With DFT-HSE06, we obtain for Cu2Bi4O4Te3 (#139) a formation energy from the elements of -0.67 eV atom⁻¹.
Calculations on LaLu(BO3)2 (R-3) with DFT-HSE06 yield a computed minimum direct energy gap of 6.89 eV.